DFT results

formula, symmetry, case, functional, remark, result
Al₃Zr, I4/mmm, "Al monovacancy (V(Al)), D0_23 structure, Wyckoff multiplicity 4, site symmetry 4mm", r2SCAN + dilute-defect thermodynamics, this method missed its lab check on diffusion in compounds, effective (Arrhenius) formation energy at 300 °C (stoichiometric crystal) 1.56 eV; effective (Arrhenius) formation energy at 300 °C (0.2 at.% excess Al) 2.09 eV; effective (Arrhenius) formation energy at 300 °C (0.2 at.% excess Zr) 1.15 eV
Pt2Al3, P-3m1, "jump of one host Pt atom into a neighboring Pt vacancy, 2.98 Å jump with fractional vector 0.33, 0.67, -0.33", PBEsol, not checked against measurements, energy barrier 3.08 eV
porous methylated silica glass (SiCOH) containing two CH3 groups per three Si (modeled by Si₂₇C₁₈O₄₅H₅₄), -, "reaction Si-CH3 + NH3 → Si-NH2 + CH4 of one molecule with one Si-CH3 bond, for one representative 1.84 Å Si–C bond, attacked Si coordinated by 3 O and 1 C, leaving C by 3 H and 1 Si, at 111°, 111° and 112° to the breaking bond", rev-vdW-DF2 on r2SCAN+rVV10 geometries, the same calculation in r2SCAN+rVV10 missed its lab check on reaction energies; the glass is a bond-switching model, "reaction energy (from the free gas and the empty glass, with the by-product removed to the gas, negative if favourable) -0.60 eV"
Hf₂Ni₂Sn, P4₂/mnm, DFT-r2SCAN optimised crystal structure, r2SCAN + Boltzmann transport with a constant mean free path, "this method missed its lab check; the mean Hall coefficient's sign depends on the scattering that is assumed; the bands' parts of the mean Hall coefficient nearly cancel, so unequal scattering could change even its sign", ordinary weak-field Hall coefficient at 295 K (negative if electron-like) (field along a) -6.41 ×10⁻¹⁰ m³/C; ordinary weak-field Hall coefficient at 295 K (negative if electron-like) (field along c) 10.7 ×10⁻¹⁰ m³/C; ordinary weak-field Hall coefficient at 295 K (negative if electron-like) (averaged over directions) -0.693 ×10⁻¹⁰ m³/C
"missing oxygen atom in amorphous In-Ga-Zn oxide with In, Ga and Zn in the atomic ratio 1:1:4", -, sample average, r2SCAN + transition-state theory, a learned potential made the glass; not checked against measurements, "log10 of the defect's diffusivity in cm²/s (at 100 °C, Fermi level at the conduction band minimum, with trapping at charge 0) -19.8; log10 of the defect's diffusivity in cm²/s (at 200 °C, Fermi level at the conduction band minimum, with trapping at charge 0) -15.9; log10 of the defect's diffusivity in cm²/s (at 300 °C, Fermi level at the conduction band minimum, with trapping at charge 0) -13.3; log10 of the defect's diffusivity in cm²/s (at 400 °C, Fermi level at the conduction band minimum, with trapping at charge 0) -11.4"
bare W(110) versus amorphous Si3N4 with 4.3 NH2 and 4.3 NH per nm², -, "initial uptake of tetrakis(tert-butoxo)hafnium after the inhibitor acetylacetone (enol) (100 Pa; a layer with a one-molecule gap in each cell wherever it stays), precursor at 10 Pa", transition-state theory on r2SCAN+rVV10 (no better than guessing on published processes), "this method missed its lab check on sticking probabilities; first steps on ideal surfaces, not a film's selectivity; one patch of a glass that a learned potential made; the slab has a lower form; this approach missed its lab check on selectivity; uptake on W(110) is rough", log10 of the uptake rate on W(110) over that on Si3N4 (150 °C) -4.0; log10 of the uptake rate on W(110) over that on Si3N4 (250 °C) -4.1; log10 of the uptake rate on W(110) over that on Si3N4 (350 °C) -3.5
ZnO, -, "O interstitial (Oᵢ), charge +1, spin 1/2, about C1 symmetry, nucleus: O with 4 Zn at 1.92 to 1.99 Å, 2.82 Å from the atom with the most spin, mean of 2 alike", r2SCAN on HSE06 geometries, -, quadrupole coupling eQVzz/h of ¹⁷O -0.76 MHz; net spin on the atom (in its Voronoi cell) 0.033 electrons
InP, F4̄3m, "stretched along [110], otherwise unconstrained", HSE06 on r2SCAN geometries, the same calculation in r2SCAN missed its lab check, ideal tensile strength (estimated at r2SCAN's peak strain) 13.0 GPa
rutile SnO₂, P4₂/mnm, "N at the O position adjacent to an interstitial H atom (N(O)–Hᵢ), charge +1, spin 1/2, about Cs symmetry, nucleus: H with 1 O at 0.98 Å, part of the defect, 3.05 Å from the atom with the most spin", HSE06, "a lower, rearranged state exists", principal ¹H hyperfine value (smallest in size) -1.66 MHz; principal ¹H hyperfine value (middle in size) -2.01 MHz; principal ¹H hyperfine value (largest in size) 5.63 MHz
abstraction reaction GeCl₂ + H → GeCl + HCl in the gas phase, -, -, transition-state theory with Eckart tunneling on PW6B95-D3(BJ)//ωB97X-D3(BJ), "overstated, as the saddle lies below the reactants; the pair may be trapped as a complex", "log10 of the rate constant in cm³ molecule⁻¹ s⁻¹ (100 °C, high-pressure limit) -8.9; log10 of the rate constant in cm³ molecule⁻¹ s⁻¹ (200 °C, high-pressure limit) -9.1; log10 of the rate constant in cm³ molecule⁻¹ s⁻¹ (300 °C, high-pressure limit) -9.3; log10 of the rate constant in cm³ molecule⁻¹ s⁻¹ (400 °C, high-pressure limit) -9.4"
Nb₂C, Pnma, "relaxed using the r2SCAN functional, b the shortest axis and a the longest", r2SCAN, -, mean Fermi velocity 4.05 ×10⁵ m/s
complexation reaction [MoO₂(OH)₂(H₂O)] + C₂H₅NO₂ ⇌ [MoO₂(C₂H₄NO₂)(OH)(H₂O)] + H₂O in aqueous medium, -, "ligand, in any protonation state: glycinate", ωB97M-V/SMD//B3LYP-D4 with 12 explicit outer waters, "not checked against measurements, and ωB97M-V/SMD's mean absolute error on binding constants is 1.8 log units", log10 of the equilibrium constant at 25 °C 2.2; standard Gibbs energy of reaction at 25 °C -12.5 kJ/mol
clean Ru(0001), -, "methoxo(methyl)bis(methylcyclopentadienyl)hafnium adsorbed on a full inhibitor layer of 3-hexyne (bound by hexyne → C6H9* + ½ H2; 3.2 per nm²), supercell area 1.57 nm², p_gas = 10 Pa", transition-state theory on r2SCAN+rVV10, not checked against measurements; with estimated vibrations, "log10 of the equilibrium fractional coverage by the intact molecule, ignoring reactions (250 °C) -8.7"
"Al,Ta co-doped antipolar orthorhombic Pbca Hf₀.₅Zr₀.₅O₂ with 6.25% Al and 6.25% Ta on the cation sites", -, "zero stress, one Hf₁₄Zr₁₄Al₂Ta₂O₆₄ special quasirandom structure (SQS)", LDA, not checked against measurements, shortest edge of the pseudocubic cell 4.935 Å; middle edge of the pseudocubic cell 4.991 Å; longest edge of the pseudocubic cell 5.162 Å
a-SiO₂ with an OH site density of 4.1 sites/nm², -, "reaction O-H* + HfCl4 → O-HfCl3* + HCl at a full inhibitor layer of trimethoxy(phenyl)silane (bound by SiPh(OMe)3 + H* → SiC8H11O2* + CH4O; 2.1 per nm²), 1.45 nm² periodic slab model", r2SCAN+rVV10, one patch of a glass that a learned potential made; the slab has a lower form, reacting H-Cl distance at the transition state 1.42 Å; reacting Hf-O distance at the transition state 2.03 Å; reacting O-H distance at the transition state (shortest of 3) 1.01 Å; reacting O-H distance at the transition state (longest of 3) 1.53 Å; reacting Hf-Cl distance at the transition state 2.71 Å
wurtzite Ga0.75Sc0.25N with Lu on 8.33% of the cation sites, -, "stress-free, one quasi-random Ga32Sc12Lu4N48 cell, uniform polarization reversal through the layered hexagonal structure", HSE06 on r2SCAN+rVV10 geometries, -, computed band gap (at the transition state) 2.62 eV